Calculated properties

[r2SCAN] La2PtZn4Ga3 (P-4m2): density of states at the Fermi level = 0.53 per eV per atom
[r2SCAN] LaMgAu4Zn2 (R-3m): imaginary part of the interband dielectric function at 0.5 eV = 66, imaginary part of the interband dielectric function at 0.75 eV = 55, imaginary part of the interband dielectric function at 1 eV = 55, imaginary part of the interband dielectric function at 1.25 eV = 36, imaginary part of the interband dielectric function at 1.5 eV = 25, imaginary part of the interband dielectric function at 2 eV = 15
[r2SCAN+rVV10] RaUS3 (Pnma): hull distance = 0.0 meV atom⁻¹, cohesive energy = 5.46 eV atom⁻¹, mass density = 6.43 g/cm3, formation energy E_f calculated with spin–orbit coupling (SOC) = -2.081 eV atom⁻¹
[HSE06] Fr2GeS3 (C2/m): calculated minimum vertical gap between the valence and conduction bands = 3.60 eV, calculated E_g^SOC = 3.48 eV, calculated minimum direct band gap with spin-orbit coupling = 3.56 eV